DFT results

We ran RPBE//rev-vdW-DF2 on MeC(NMe)NHMe on the Co/Si-terminated CoSi₂(110) surface (HMe-amd: N,N'-dimethylacetamidine) (remark: the same calculation in rev-vdW-DF2 missed its lab check) and found that its adsorption energy (negative if bound) is -0.50 eV and its formation energy (against CH4(g), NH3(g) and H2(g)) is 4.83 eV.

When an O atom (bonded to 3 Ga; 2.83 Å from the defect) at an O vacancy (charge 0; the missing O was bonded to 3 Ga and 1 Zn; nearest metals Ga at 1.6 Å, Ga at 1.8 Å, Ga at 2.1 Å, Zn at 2.7 Å and Ga at 3.5 Å) in a-GaZnO (Ga:Zn = 5:1) is calculated with r²SCAN (remark: not checked against measurements; a learned potential made the glass; with the core hole its sign may differ), the initial-state O 1s binding-energy shift (relative to its element's mean in the defect-free film) is 0.01 eV and the initial-state O 1s binding-energy shift (relative to the same atom without the defect) is 0.03 eV.

We ran RPBE ΔSCF on r2SCAN+rVV10 geometries on a C atom (bonded to 3 H and N; one of 8 alike) of intact adsorbed Ge(NMe2)4 on pristine Cu(111) (at a coverage of 1.14/nm²) (remark: its lab check passed, but had no case like this; the hole is probably overscreened in this small cell) and found that its core-level C 1s binding energy (from the Fermi level, calibrated to one measured line) is 285.79 eV.

When a surface Ta atom (bonded to 5 N, and to N of the adsorbate; 0.5 Å below the adsorbate-free surface's top heavy atom; one of 2 alike) beside intact adsorbed Sn(NMe2)4 on clean c-TaN(100) with a distorted structure (at a coverage of 0.65/nm²) is calculated with r2SCAN ΔSCF on r2SCAN+rVV10 geometries (remark: its lab check passed, but had no case like this; the thin slab distorts; the surface is metastable, as it has a lower form; the slab is probably too thin, so it may be 0.4 eV off; at best metastable, as a reacted form is lower), the core-level Ta 4f7/2 binding-energy shift (relative to the substrate's own line) is -0.12 eV, the initial-state part of the Ta 4f7/2 shift (relative to the substrate's own line) is -0.24 eV and the final-state (screening) part of the Ta 4f7/2 shift (relative to the substrate's own line) is 0.12 eV.